DFT results

[LDA] CaAgAsO4 (Cmcm, No. 63): calculated bandgap = 1.26 eV
[HSE] CaCdSe2 (R-3m, No. 166): calculated bandgap = 2.53 eV